vdW-DF-cx predicts that the (100) face of CoAgAl2 (I-4m2) (11.0 Å thick film) has a work function of 4.13 eV.
PET-OMAD-S (machine-learned potential) gives La5RuTe4 (I4/m) an elastic constant C44 of 9.74 GPa, a Poisson's ratio (Hill average) of 0.314, a longitudinal speed of sound in a polycrystal of 3.464 km/s, a transverse speed of sound in a polycrystal of 1.806 km/s and an elastic Debye temperature of 190.5 K.
GGA-PBEsol predicts that CaIr2O6 (P-31m) (remark: doubtful; without LO-TO splitting) has a highest zone-center phonon of 635 cm-1.
LDA predicts that Pu_Pt[0] in PuPt (Cmcm) (24-atom supercell, Pt-rich conditions) (remark: doubtful: it includes the strain energy of another functional's geometry) has a formation energy of 3.76 eV.
PET-OMat-S (machine-learned potential) predicts that Va_Nb[0] (site 3 of 3) in Nb5WC2N4 (Imm2) (24-atom simulation cell, with respect to the elemental phases) has a formation energy of 5.01 eV.
SCAN+rVV10 predicts that the (101) face of MgTi (P4/nmm) (8.2 Å thick film) has a density of states within about 0.2 eV of the Fermi level of 0.909 states/eV per atom.
AM05 gives the (11-20) face of Pd2NiAu (R-3m) (8.3 Å thick film) a magnetic moment of 0.34 μB/atom.
HSE predicts that ZrAuAl2 (Cmcm) has a calculated band gap of 0.00 eV.